DFT results

Calculations on the gas-phase ion-pair formation e⁻ + HN3 → NNN⁺ + H⁻ + e⁻ (parent molecule: hydrazoic acid) with PBE0-D3(BJ)//ωB97X-D3(BJ) (remark: not checked against measurements) yield a thermochemical threshold energy at 0 K of 14.09 eV. With r2SCAN+rVV10, we obtain for the band of the symmetric Si-C stretch of CH3 bonded to Si (one mode per cell) at the reacting site after the step O-H* + SiMe3(NMe2) → O-SiMe3* + HNMe2 on hydroxylated bixbyite In2O3(111) slab carrying 3.4 bridge-bonded OH per nm² (supercell cross-section 1.8 nm²) (remark: not checked against measurements; noisy force constants; the product may have lower forms) an infrared intensity (per cell, field normal to the surface) of 0.0 km/mol. Calculations on adsorbed C2H6 on bare Cu(111) (undissociated, 1.14 molecules/nm²) with rev-vdW-DF2 (remark: the same calculation in r2SCAN+rVV10 missed its lab check) yield an adsorption energy (negative if bound) of -0.20 eV. Calculations on an Ir-for-Si substitution (Ir(Si)) in 3C-SiC (+1 charge state, excluding phonon scattering by free carriers) with HSE06 (partly with r2SCAN force constants) + T-matrix and Boltzmann transport (remark: the same calculation in r2SCAN missed its lab check on dopants that give free carriers; the defect's scattering is probably a little low; from a small supercell, whose images affect the defect strongly) yield a threshold defect concentration (lowering the lattice thermal conductivity at 300 K by 10%) of 1.7e+18 cm⁻³ and a threshold defect concentration (lowering the lattice thermal conductivity at 300 K by 50%) of 3.8e+19 cm⁻³. With r2SCAN + Boltzmann transport with electron-phonon scattering, we obtain for intermetallic HgTl [Pm-3m] (remark: this method missed its lab check on Hall coefficients for a constant mean free path; the phonons aren't converged) an ordinary weak-field Hall coefficient at 295 K (negative if electron-like) of -2.31 ×10⁻¹⁰ m³/C and a phonon-limited Hall mobility at 295 K of 5.9 cm²/(V s). Calculations on an isolated H⁰–Mg⁰ atom pair (lowest state found, E(AB) − E(A) − E(B)) with scalar-relativistic ωB97M-V (remark: not checked against measurements) yield an interaction energy (0.05 Å apart) of 2541.3 eV, an interaction energy (0.07 Å apart) of 1641.4 eV, an interaction energy (0.1 Å apart) of 997.9 eV, an interaction energy (0.125 Å apart) of 711.1 eV, an interaction energy (0.15 Å apart) of 527.3 eV and an interaction energy (0.2 Å apart) of 312.9 eV. With CCSD(T)//ωB97X-D3(BJ), we obtain for the gas-phase dissociative electron attachment e⁻ + WF2Cl3 → WF2Cl2⁻ + Cl (remark: not checked against measurements) a thermochemical threshold energy at 0 K of 0.66 eV. Calculations on the reaction O-H* + HfCl4 → O-HfCl3* + HCl at a full inhibitor layer of (dimethylamino)trimethylsilane (bound by SiMe3(NMe2) + H* → SiC3H9* + C2H7N; 2.5 per nm²), less one molecule per cell, on amorphous Si2N2O slab bearing NH2 (1.7 nm⁻²), OH (3.4 nm⁻²) and NH (3.4 nm⁻²) (at a gas pressure of 10 Pa, in a 1.18 nm² simulation cell) with transition-state theory on HSE06-D3(BJ)//r2SCAN+rVV10 (remark: not checked against measurements; its edge-sharing tetrahedra may be unusually reactive; no saddle was found; one patch of a glass that a learned potential made; the products lie above the transition state; the slab has a lower form; with estimated vibrations) yield a log10 of the net rate per site in s⁻¹, ignoring competing reactions (150 °C) of 4.2, a log10 of the net rate per site in s⁻¹, ignoring competing reactions (250 °C) of 4.1 and a log10 of the net rate per site in s⁻¹, ignoring competing reactions (350 °C) of 3.8. With ωB97M-V//ωB97X-D3(BJ), we obtain for the gas-phase ion-pair formation e⁻ + Sc(OMe)2 → Sc(OMe)⁺ + OCH3⁻ + e⁻ (remark: not checked against measurements; unsure, as CCSD(T) disagrees) a thermochemical threshold energy at 0 K of 9.14 eV. With PBE0-D3(BJ), we obtain for the gas-phase reaction HfF4(NCMe) → HfF4 + MeCN (NCMe: acetonitrile) a Hf-N distance to the leaving ligand in the reactant of 2.408 Å, a total Wiberg-Mayer bond order to the leaving ligand of 0.29, a relaxed force constant of the bond that breaks of 73 N/m, a Bader charge on the leaving ligand in the reactant of 0.06 e and an electronic dissociation energy to unrelaxed fragments of 102 kJ/mol. With DFT-r2SCAN, we obtain for an O atom (bonded to 2 In and 1 Ga; 3.24 Å from the defect) at an O vacancy (charge +2; the missing O was bonded to 2 In and 1 Ga; nearest metals In at 2.3 Å, Ga at 2.9 Å, In at 3.0 Å, Ga at 3.7 Å and Ga at 3.8 Å) in amorphous InGaZnO4 (remark: such values missed their lab check; a learned potential made the glass) a quadrupole coupling C_Q of ¹⁷O of 4.38 MHz and a field-gradient asymmetry η of 0.11. Calculations on the reaction Al(CH3)2Cl* + TiBr4* → Al(CH3)2BrCl* + TiBr3* on Al-terminated Al3Ti(110) with optB88-vdW//rev-vdW-DF2 (remark: this method puts whole depositions too far uphill; an adsorbate has partly split; the program warned about an electronic state) yield a reaction energy (each species adsorbed separately) of 0.00 eV.